GGA-PBEsol run on non-polar orthorhombic (Pbcn) Hf0.5Zr0.5O2 with Ba on 6.25% of the cation sites and Ta on 12.5% of the cation sites, stress-free, one quasi-random Hf13Zr13Ta4Ba2O64 cell (remark: not checked against measurements) finished: energy relative to the polar Pca21 phase = 9.7 meV per formula unit
HSE06 on r2SCAN+rVV10 geometries run on Tm:HfO₂ in the non-polar Pbcn phase, with Tm on 6.25% of cation sites and compensating V_O on 1.56% of O sites, stress-free, one quasi-random Hf30Tm2O63 cell (remark: not checked against measurements) finished: energy relative to the polar Pca21 phase = 29.6 meV per formula unit
HSE06 on r2SCAN+rVV10 geometries run on Hf₀.₅Zr₀.₅O₂ in the monoclinic P21/c phase, Al substituting on 6.25% of cation sites and Cl on 3.12% of anion sites, stress-free, one quasi-random Hf15Zr15Al2O62Cl2 cell (remark: not checked against measurements) finished: energy relative to the polar Pca21 phase = -60.6 meV per formula unit
GGA-PBEsol run on monoclinic (P21/c) HfO2 with Al on 3.12% of the cation sites and H on 1.56% of the anion sites, stress-free, one quasi-random Hf31AlO63H cell (remark: not checked against measurements) finished: energy relative to the polar Pca21 phase = -54.8 meV per formula unit
HSE06 on r2SCAN+rVV10 geometries run on antipolar orthorhombic (Pbca) ZrO₂ with Mg on 3.12% of cation sites, compensating vacancies on 1.56% and uncompensated vacancies on 1.56% of O sites, stress-free, one quasi-random Zr31MgO62 cell (remark: not checked against measurements) finished: energy relative to the polar Pca21 phase = -2.9 meV per formula unit
HSE06 on r2SCAN+rVV10 geometries run on tetragonal (P42/nmc) Hf0.75Zr0.25O2 with Gd on 12.5% of the cation sites and compensating vacancies on 3.12% of the O sites, stress-free, one quasi-random Hf21Zr7Gd4O62 cell (remark: the same calculation in r2SCAN+rVV10 missed its lab check; nearer to cubic than to tetragonal) finished: energy relative to the polar Pca21 phase = -2.3 meV per formula unit
GGA-PBEsol run on antipolar orthorhombic (Pbca) HfO2 with Ba on 3.12% of the cation sites and Ta on 6.25% of the cation sites, stress-free, one quasi-random Hf29Ta2BaO64 cell (remark: not checked against measurements) finished: energy relative to the polar Pca21 phase = -17.0 meV per formula unit
DFT-LDA run on monoclinic P21/c Hf₀.₅Zr₀.₅O₂ with 6.25% cation-site Tb doping and 1.56% of O sites vacant for charge compensation, stress-free, one quasi-random Hf15Zr15Tb2O63 cell (remark: not checked against measurements) finished: energy relative to the polar Pca21 phase = -31.0 meV per formula unit
r2SCAN+rVV10 run on non-polar orthorhombic (Pbcn) HfO2 with S on 1.56% of the anion sites, stress-free, Hf32O63S cell (remark: not checked against measurements) finished: energy relative to the polar Pca21 phase = 48.5 meV per formula unit
GGA-PBEsol run on Sc:Hf₀.₇₅Zr₀.₂₅O₂ in the non-polar Pbcn phase, with Sc on 12.5% of cation sites and compensating V_O on 3.12% of O sites, stress-free, one quasi-random Hf21Zr7Sc4O62 cell (remark: not checked against measurements) finished: energy relative to the polar Pca21 phase = 91.9 meV per formula unit
r²SCAN run on HfO₂:Y,V (6.25 and 6.25 cat%, respectively) in the monoclinic P21/c phase, stress-free, one quasi-random Hf28Y2V2O64 cell (remark: not checked against measurements) finished: energy relative to the polar Pca21 phase = -50.3 meV per formula unit
r²SCAN run on tetragonal (P42/nmc) ZrO₂ co-doped with 6.25 at.% Mg and 6.25 at.% W (cation basis), stress-free, one quasi-random Zr28Mg2W2O64 cell (remark: the same calculation in r2SCAN+rVV10 missed its lab check; the tetragonal cell is distorted, and is tetragonal only on average) finished: energy relative to the polar Pca21 phase = 4.9 meV per formula unit
r2SCAN+rVV10 run on antipolar orthorhombic (Pbca) HfO2 with Se on 1.56% of the anion sites, stress-free, Hf32O63Se cell (remark: not checked against measurements) finished: energy relative to the polar Pca21 phase = -21.3 meV per formula unit
DFT-LDA run on monoclinic P21/c Hf₀.₅Zr₀.₅O₂ with 18.8% cation-site Tm doping and 4.69% of O sites vacant for charge compensation, stress-free, one quasi-random Hf13Zr13Tm6O61 cell (remark: not checked against measurements; the polar phase is strongly distorted) finished: energy relative to the polar Pca21 phase = -8.0 meV per formula unit
r2SCAN+rVV10 run on antipolar orthorhombic (Pbca) Hf₀.₅Zr₀.₅O₂ doped with 6.25 cat.% Li, charge-compensated by oxygen vacancies on 4.69% of the O sites, stress-free, one quasi-random Hf15Zr15Li2O61 cell (remark: not checked against measurements; the polar phase is strongly distorted) finished: energy relative to the polar Pca21 phase = -6.9 meV per formula unit
GGA-PBEsol run on tetragonal (P42/nmc) ZrO₂ co-doped with 3.12 at.% Ca and 3.12 at.% W (cation basis), stress-free, one quasi-random Zr30CaWO64 cell (remark: the same calculation in r2SCAN+rVV10 missed its lab check) finished: energy relative to the polar Pca21 phase = 13.6 meV per formula unit
GGA-PBEsol run on monoclinic (P21/c) HfO2 with La on 3.12% of the cation sites and P on 3.12% of the cation sites, stress-free, one quasi-random Hf30LaPO64 cell (remark: not checked against measurements) finished: energy relative to the polar Pca21 phase = -45.3 meV per formula unit
GGA-PBEsol run on antipolar orthorhombic (Pbca) ZrO₂ doped with 6.25 cat.% K, charge-compensated by oxygen vacancies on 4.69% of the O sites, stress-free, one quasi-random Zr30K2O61 cell (remark: not checked against measurements; a more distorted form of the stress-free polar phase is lower) finished: energy relative to the polar Pca21 phase = -20.8 meV per formula unit
HSE06 on r2SCAN+rVV10 geometries run on (Y,V)-codoped HfO₂ in the non-polar Pbcn phase, with Y on 9.38% and V on 9.38% of cation sites, stress-free, one quasi-random Hf26Y3V3O64 cell (remark: not checked against measurements) finished: energy relative to the polar Pca21 phase = -10.2 meV per formula unit
GGA-PBEsol run on monoclinic (P21/c) Hf0.75Zr0.25O2 with Ti on 3.12% of the cation sites, stress-free, one quasi-random Hf23Zr8TiO64 cell (remark: not checked against measurements) finished: energy relative to the polar Pca21 phase = -60.6 meV per formula unit
DFT-LDA run on Hf₀.₅Zr₀.₅O₂:Ba,W (6.25 and 6.25 cat%, respectively) in the monoclinic P21/c phase, stress-free, one quasi-random Hf14Zr14Ba2W2O64 cell (remark: not checked against measurements) finished: energy relative to the polar Pca21 phase = -15.0 meV per formula unit
r²SCAN run on Si-doped t-Hf₀.₅Zr₀.₅O₂ (P42/nmc) with 3.12% cation substitution and 3.12% of O sites vacant, the vacancies left uncompensated, stress-free, one quasi-random Zr16Hf15SiO62 cell (remark: the same calculation in r2SCAN+rVV10 missed its lab check; the tetragonal cell has distorted in this method) finished: energy relative to the polar Pca21 phase = 19.4 meV per formula unit
r²SCAN run on tetragonal (P42/nmc) ZrO₂ co-doped with 6.25 at.% Mg and 12.5 at.% Nb (cation basis), stress-free, one quasi-random Zr26Nb4Mg2O64 cell (remark: the same calculation in r2SCAN+rVV10 missed its lab check) finished: energy relative to the polar Pca21 phase = 22.0 meV per formula unit
HSE06 on r2SCAN+rVV10 geometries run on antipolar orthorhombic (Pbca) Hf0.5Zr0.5O2 with Tm on 6.25% of the cation sites and compensating vacancies on 1.56% of the O sites, stress-free, one quasi-random Hf15Zr15Tm2O63 cell (remark: not checked against measurements) finished: energy relative to the polar Pca21 phase = -7.0 meV per formula unit
GGA-PBEsol run on antipolar orthorhombic (Pbca) HfO₂ co-doped with 6.25 cat.% Sc and 6.25 cat.% P, stress-free, one quasi-random Hf28Sc2P2O64 cell (remark: not checked against measurements) finished: energy relative to the polar Pca21 phase = 13.5 meV per formula unit
r2SCAN+rVV10 run on monoclinic (P21/c) Hf0.5Zr0.5O2 with Sr on 6.25% of the cation sites and Nb on 12.5% of the cation sites, stress-free, one quasi-random Hf13Zr13Nb4Sr2O64 cell (remark: not checked against measurements) finished: energy relative to the polar Pca21 phase = -49.6 meV per formula unit
DFT-LDA run on tetragonal (P42/nmc) HfO₂ co-doped with 12.5 at.% Sc and 6.25 at.% W (cation basis), stress-free, one quasi-random Hf26Sc4W2O64 cell (remark: the same calculation in r2SCAN+rVV10 missed its lab check; the tetragonal cell is distorted, and is tetragonal only on average) finished: energy relative to the polar Pca21 phase = 25.7 meV per formula unit
r2SCAN+rVV10 run on antipolar orthorhombic (Pbca) Hf0.75Zr0.25O2 with Mg on 6.25% of the cation sites and compensating vacancies on 3.12% of the O sites, stress-free, one quasi-random Hf23Zr7Mg2O62 cell (remark: not checked against measurements) finished: energy relative to the polar Pca21 phase = -17.3 meV per formula unit
HSE06 on r2SCAN+rVV10 geometries run on tetragonal (P42/nmc) HfO2 with Ga on 9.38% of the cation sites and V on 9.38% of the cation sites, stress-free, one quasi-random Hf26Ga3V3O64 cell (remark: the same calculation in r2SCAN+rVV10 missed its lab check; the tetragonal cell is distorted, and is tetragonal only on average) finished: energy relative to the polar Pca21 phase = -40.6 meV per formula unit
DFT-LDA run on tetragonal (P42/nmc) ZrO2 with La on 6.25% of the cation sites and W on 3.12% of the cation sites, stress-free, one quasi-random Zr29La2WO64 cell (remark: the same calculation in r2SCAN+rVV10 missed its lab check) finished: energy relative to the polar Pca21 phase = -21.1 meV per formula unit
HSE06 on r2SCAN+rVV10 geometries run on monoclinic (P21/c) ZrO2 with Y on 3.12% of the cation sites and H on 1.56% of the anion sites, stress-free, one quasi-random Zr31YO63H cell (remark: not checked against measurements) finished: energy relative to the polar Pca21 phase = -60.1 meV per formula unit
HSE06 on r2SCAN+rVV10 geometries run on tetragonal (P42/nmc) ZrO₂ co-doped with 3.12 at.% Si and 3.12 at.% Sn (cation basis), stress-free, one quasi-random Zr30SiSnO64 cell (remark: the same calculation in r2SCAN+rVV10 missed its lab check) finished: energy relative to the polar Pca21 phase = -12.1 meV per formula unit